PET-MAD-S 1.6 (machine-learned potential) gives strontium calcium magnesium oxide (SrCaMg4O6) in C2/m (+1.5% (001) biaxial strain) a strain energy of 4.541 meV atom⁻¹ and an average in-plane normal stress (+ tensile, − compressive) of 4.010 GPa.
r2SCAN meta-GGA gives Cu4Cd2SnSiS2Se6 in Cm (+3% strain applied along the [001] axis) a strain energy of 4.060 meV atom⁻¹ and a uniaxial normal stress (compression negative) of 1.949 GPa.
MACE-MPA-0 (machine-learned potential) gives Ni6SiGe in R-3m (+1.5% uniaxial strain along [0001]) a strain energy of 2.173 meV atom⁻¹ and a uniaxial normal stress (compression negative) of 4.141 GPa.
GGA-PBEsol predicts that La2CdPtO6 in R-3 (+2.4% uniaxial strain along [1-100]) has a strain energy of 2.551 meV atom⁻¹ and a uniaxial normal stress (compression negative) of 2.627 GPa.
PET-OMat-S (machine-learned potential) gives RuCoNiCu2Al5 in Amm2 (-1.2% strain applied along the [001] axis) a strain energy of 1.206 meV atom⁻¹ and a uniaxial normal stress (compression negative) of -2.498 GPa.
r2SCAN meta-GGA predicts that Ba2Ge2AsP3 in C2 (-0.8% strain applied along the [001] axis) has a strain energy of 0.427 meV atom⁻¹ and a uniaxial normal stress (compression negative) of -0.617 GPa.
CHGNet 0.3.0 (machine-learned potential) gives Ruddlesden-Popper Sr2TiO4 in I4/mmm (+0.5% (001) biaxial strain) a strain energy of 0.444 meV atom⁻¹ and an average in-plane normal stress (+ tensile, − compressive) of 0.992 GPa.
r2SCAN meta-GGA predicts that cesium lead bromide (CsPbBr3) in Cmcm (+2% strain applied along the [100] axis) has a strain energy of 0.942 meV atom⁻¹ and a uniaxial normal stress (compression negative) of 0.410 GPa.